Simulation summary

GGA-PBEsol predicts that a neutral vacant Sr site ($\mathrm{Va_{Sr}}$) in Sr$_3$AuIn$_3$Ge$_2$ (P31m) (27-atom supercell, elemental reference states) has a defect formation enthalpy ΔH$_f$ of 3.04 eV.
PET-MAD-S 1.6 (machine-learned potential) predicts that a neutral vacant Ga site ($\mathrm{Va_{Ga}}$) (4-fold site) in Sr$_2$Au$_4$InGa$_3$ (P-4m2) (30-atom supercell, elemental reference states) has a defect formation enthalpy ΔH$_f$ of 0.98 eV.
r²SCAN gives neutral interstitial Ba ($\mathrm{Ba_{i}}$) in cubic BaF$_2$ (Fm-3m) (Ba-rich case, periodic cell with 24 atoms) a defect formation enthalpy ΔH$_f$ of 3.33 eV.
r2SCAN+SOC predicts that a neutral Sb-on-Ga antisite defect ($\mathrm{Sb_{Ga}}$) (next to 2 P and 2 Sb) in InGaPSb (Pmm2) (32-atom supercell, elemental reference states) (remark: doubtful: it includes the strain energy of another functional's geometry) has a defect formation enthalpy ΔH$_f$ of 1.62 eV.
HSE gives a neutral vacant O site ($\mathrm{Va_{O}}$) in La$_3$ZnO (Imma) (30-atom supercell, elemental reference states) (remark: doubtful: it includes the strain energy of another functional's geometry) a defect formation enthalpy ΔH$_f$ of 6.61 eV.
PET-OMat-S (machine-learned potential) gives neutral Li at an interstitial site ($\mathrm{Li_{i}}$) in Ga$_5$Al$_2$P$_7$ (R3m) (42-atom supercell, elemental reference states) a defect formation enthalpy ΔH$_f$ of -0.12 eV.
rMS-RPBEl predicts that a neutral Se vacancy (site 2 of 3) in Pb7Se6Te (P-1) (28-atom cell, from the pure elements) (remark: doubtful: it includes the strain energy of another functional's geometry) has a defect formation enthalpy ΔH$_f$ of 2.03 eV.
HSE predicts that a neutral vacant Pt site ($\mathrm{Va_{Pt}}$) (site 3 of 4) in Sc$_2$TiPt$_9$ (P4/mmm) (24-atom supercell, elemental reference states) (remark: doubtful: it includes the strain energy of another functional's geometry) has a defect formation enthalpy ΔH$_f$ of 2.53 eV.
BLYP+D3 gives a neutral vacant Rb site ($\mathrm{Va_{Rb}}$) in Rb$_2$GeCl$_4$Br$_2$ (I4/mmm) (36-atom supercell, elemental reference states) (remark: doubtful: it includes the strain energy of another functional's geometry) a defect formation enthalpy ΔH$_f$ of 6.39 eV.
r²SCAN predicts that a neutral vacant Cu site ($\mathrm{Va_{Cu}}$) in Au$_7$Cu$_2$ (P-62m) (Au-rich case, periodic cell with 27 atoms) has a defect formation enthalpy ΔH$_f$ of 0.40 eV.
r²SCAN gives a neutral vacant Mo site ($\mathrm{Va_{Mo}}$) (next to 4 Mo and 4 Ta) in Ta$_2$Mo$_3$ (R-3m) (Ta-rich case, periodic cell with 35 atoms) a defect formation enthalpy ΔH$_f$ of 3.96 eV.
r2SCAN+D3(BJ) predicts that a neutral vacant S site ($\mathrm{Va_{S}}$) (site 8 of 10) in TiSn$_3$NbS$_{10}$ (P3m1) (45-atom supercell, elemental reference states) has a defect formation enthalpy ΔH$_f$ of 2.23 eV.
PET-OMAD-S (machine-learned potential) gives a neutral vacant Mo site ($\mathrm{Va_{Mo}}$) in W$_2$Mo$_2$GeSi$_7$ (Cm) (36-atom supercell, elemental reference states) a defect formation enthalpy ΔH$_f$ of 3.73 eV.
PET-OMat-S (machine-learned potential) gives a neutral C vacancy (4-fold site) in ZrSiC2 (P3m1) (36-atom cell, from the pure elements) a defect formation enthalpy ΔH$_f$ of 0.11 eV.
r²SCAN predicts that a neutral vacant Pd site ($\mathrm{Va_{Pd}}$) (site 2 of 3) in La$_2$Pd$_4$Sb$_3$As (P-4m2) (30-atom supercell, elemental reference states) has a defect formation enthalpy ΔH$_f$ of 1.12 eV.
GGA-PBEsol predicts that a neutral vacant N site ($\mathrm{Va_{N}}$) in Ca$_3$GeN$_3$ (R-3) (28-atom supercell, elemental reference states) has a defect formation enthalpy ΔH$_f$ of 1.97 eV.
SG4 gives a neutral Cu vacancy in BaPd2Cu3 (P6/mmm) (36-atom cell, from the pure elements) (remark: doubtful: it includes the strain energy of another functional's geometry) a defect formation enthalpy ΔH$_f$ of 1.11 eV.
DFT-LDA predicts that a neutral P vacancy (3-fold site) in CaP4 (P21/c) (30-atom cell, Ca-rich) (remark: doubtful: it includes the strain energy of another functional's geometry) has a defect formation enthalpy ΔH$_f$ of 1.41 eV.
r2SCAN+D4 predicts that a neutral vacant Ag site ($\mathrm{Va_{Ag}}$) (next to 9 Ag and 3 Al) in Ag$_3$Al (C2/c) (Ag-rich case, periodic cell with 32 atoms) has a defect formation enthalpy ΔH$_f$ of 0.76 eV.
DFT-LDA gives a neutral vacant Zn site ($\mathrm{Va_{Zn}}$) (6-fold site) in Zn$_{13}$Al$_2$ (R-3m) (Al-rich case, periodic cell with 30 atoms) (remark: doubtful: it includes the strain energy of another functional's geometry) a defect formation enthalpy ΔH$_f$ of 0.67 eV.
r²SCAN predicts that neutral interstitial Li ($\mathrm{Li_{i}}$) in elpasolite-type K$_2$LiFeF$_6$ (30-atom supercell, elemental reference states) has a defect formation enthalpy ΔH$_f$ of -0.99 eV.
HSE gives a neutral vacant vanadium site ($\mathrm{Va_{V}}$) in UV$_2$O$_6$ (P-31m) (27-atom supercell, elemental reference states) (remark: doubtful: it includes the strain energy of another functional's geometry) a defect formation enthalpy ΔH$_f$ of 6.56 eV.
GGA-PBEsol predicts that a neutral vacant B site ($\mathrm{Va_{B}}$) in Ba$_2$Ir$_2$BGe$_2$ (C2/m) (28-atom supercell, elemental reference states) has a defect formation enthalpy ΔH$_f$ of 1.61 eV.
GGA-PBEsol gives a neutral Li-on-Mn antisite in LiMnSb (P4/nmm) (24-atom cell, from the pure elements) a defect formation enthalpy ΔH$_f$ of -0.94 eV.